Computed values

| Formula | Symmetry | System | Method | Remark | Electron affinity [eV] |
|---|---|---|---|---|---|
| SnHfS₄ | P2₁/m | sheet, 1 ML | HSE12 | - | 4.89 |
| (001)-oriented Cu₂LiKCl₄ surface | I222 | thickness t = 8.0 Å | DFT (LDA) | - | 3.14 |
| (001)-oriented TlCl surface | Fm3̄m | thickness t = 12.7 Å | sX-LDA | - | 2.67 |
| (010)-oriented Zn₂MgSrF₈ surface | Cmmm | thickness t = 7.0 Å | DFT (r2SCAN) | - | 2.76 |
| (100)-oriented Ga₅P₃As₂ surface | Imm2 | thickness t = 7.8 Å | hybrid DFT (HSE06) | - | 3.82 |
| (112̄0)-oriented CsIBr₂ surface | R3̄m | thickness t = 16.1 Å | WC | - | 3.99 |
| Mo₃W₂S₅Se₅ | Cm | sheet, N = 2 layers | HSE06+D3(BJ) | doubtful | 4.13 |
| BiScTe3 | R3m | sheet, 2 layers | rev-vdW-DF2 | doubtful | 5.22 |